Within r²SCAN+rVV10, an F atom (bonded to Hf of the surface) of reacted F2 (split into 2 × F (on Hf)) on fluorinated monoclinic HfO2(-111), with 18.3 F per nm² (coverage 0.76 per nm²) (remark: the surface is metastable, as it has a lower form; other products may be lower) is found to have a bond length F-Hf (to the surface) of 1.89 Å and a height above the adsorbate-free surface's top heavy atom of -0.1 Å. An F atom (in F2Hf; bonded to Hf; one of 2 alike) of reacted HfF4 (split into F2Hf (on O) and 2 × F (on Si)) on amorphous SiO$_2$ after drying, with 1.4 free OH/nm² and exposed, strained Si centers (areal coverage of 0.69 per square nanometer) was studied in r²SCAN+rVV10 (remark: one small patch, and a learned potential made the glass; the surface is metastable, as it has a lower form; other products may be lower), where its bond length F-Hf equals 1.90 Å and its height above the adsorbate-free surface's top heavy atom equals 1.8 Å.